In the lab, SnSe2 (P-3m1) shows a band gap of 1.05 eV (approximate value). When rhombohedral SnSe2 (R-3m, no. 166) is calculated with DD-r²SCANH, the computed E_gap is 1.18 eV.

We ran r²SCAN+D3(BJ) on trigonal WMo2S5Te (P3m1, no. 156) (remark: doubtful: so small a gap may close between the k-points) and found that its computed E_gap is 0.05 eV.